Computed values

r2SCAN meta-GGA predicts that AlGaMgO<sub>4</sub> (Imma, #74) has a bulk elastic modulus of 204 GPa.
r2SCAN meta-GGA predicts that Li3Ga(BO3)2 (P-1) has a bulk elastic modulus of 73 GPa.
r2SCAN meta-GGA predicts that Cu<sub>3</sub>O<sub>2</sub> (R-3m, #166) has a bulk elastic modulus of 56 GPa.
r2SCAN meta-GGA predicts that PdNi<sub>4</sub> (Immm, #71) has a bulk elastic modulus of 206 GPa.
r2SCAN meta-GGA gives Al<sub>2</sub>Si<sub>2</sub>O<sub>7</sub> (C2/c, #15) a bulk elastic modulus of 146 GPa.
r2SCAN+rVV10 gives Y<sub>2</sub>CaO<sub>4</sub> (Fd-3m, #227) a bulk elastic modulus of 123 GPa.
r2SCAN+rVV10 gives IrSbTe (P2<sub>1</sub>3, #198) a bulk elastic modulus of 139 GPa.
r2SCAN meta-GGA gives RuSn<sub>3</sub>Zr<sub>12</sub>O<sub>32</sub> (R3m, #160) a bulk elastic modulus of 226 GPa.
r2SCAN meta-GGA predicts that BiAuO2 (R-3m) has a bulk elastic modulus of 108 GPa.
r2SCAN meta-GGA gives PrGaO3 (Pnma) a bulk elastic modulus of 183 GPa.
r2SCAN+D4 predicts that NbS<sub>3</sub>-HP (P2<sub>1</sub>/m, #11) has a bulk elastic modulus of 43 GPa.
r2SCAN meta-GGA gives Zn4In2O7 (P63/mmc) a bulk elastic modulus of 151 GPa.
r2SCAN meta-GGA gives BeCu<sub>3</sub>Se<sub>4</sub> (I-42m, #121) a bulk elastic modulus of 77 GPa.
r2SCAN+rVV10 gives TlZr<sub>3</sub>S (Cmcm, #63) a bulk elastic modulus of 123 GPa.
r2SCAN+rVV10 gives Ga<sub>2</sub>Cu<sub>2</sub>Se<sub>3</sub>S (C2, #5) a bulk elastic modulus of 77 GPa.
r2SCAN meta-GGA predicts that Sc<sub>3</sub>CsTe<sub>4</sub> (P6<sub>3</sub>/mmc, #194) has a bulk elastic modulus of 44 GPa.
r2SCAN+D4 predicts that ScSe<sub>2</sub>S (Cmcm, #63) has a bulk elastic modulus of 60 GPa.
r2SCAN+rVV10 gives LiCu4Zn8 (I4/mmm) a bulk elastic modulus of 106 GPa.
r2SCAN meta-GGA gives IrSb<sub>2</sub> (P2<sub>1</sub>/c, #14) a bulk elastic modulus of 129 GPa.
r2SCAN meta-GGA gives FeLa<sub>2</sub>C (Immm, #71) a bulk elastic modulus of 43 GPa.
r2SCAN+rVV10 gives Ga<sub>4</sub>CdSb<sub>4</sub>Se (Cm, #8) a bulk elastic modulus of 54 GPa.
r2SCAN+rVV10 predicts that ZrPbO<sub>4</sub> (P2/c, #13) has a bulk elastic modulus of 146 GPa.
r2SCAN meta-GGA gives Ag4Cd3Zn (P4/mmm) a bulk elastic modulus of 91 GPa.
r2SCAN meta-GGA gives Mg3CuGa3 (C2/m) a bulk elastic modulus of 64 GPa.
r2SCAN meta-GGA gives Co<sub>4</sub>GdB (P6/mmm, #191) a bulk elastic modulus of 160 GPa.
r2SCAN+rVV10 predicts that CdNi<sub>2</sub>La<sub>2</sub> (Cmmm, #65) has a bulk elastic modulus of 63 GPa.
r2SCAN meta-GGA gives Magnéli phase Ti<sub>8</sub>O<sub>15</sub> a bulk elastic modulus of 203 GPa.
r2SCAN+U predicts that Mo<sub>2</sub>FeKO<sub>8</sub> (C2/c, #15) has a bulk elastic modulus of 28 GPa.
r2SCAN meta-GGA predicts that AgB3O5 (Pna21) has a bulk elastic modulus of 131 GPa.
r2SCAN meta-GGA gives Ga<sub>8</sub>Ti<sub>12</sub>N<sub>3</sub> (R32, #155) a bulk elastic modulus of 150 GPa.
r2SCAN+rVV10 predicts that Cd<sub>7</sub>MgTe<sub>8</sub> (F-43m, #216) has a bulk elastic modulus of 42 GPa.
r2SCAN meta-GGA predicts that La2Rh3Ga9 (C2/c) has a bulk elastic modulus of 116 GPa.